Simulation summary

MgCdSTe in P3m1 by PBEsol → calculated largest spacing between adjacent energy levels near the Fermi level 0.437 eV, calculated energy of the lowest unoccupied state relative to the highest occupied state 0.437 eV
VTe2 in P-6m2, Sb substituting for Te (site 1 of 4), 4.17% Sb by PBEsol+DMFT → largest screened d-shell local moment in the paramagnetic phase 1.045 Bohr magnetons, maximum equal-time d-shell moment 2.144 Bohr magnetons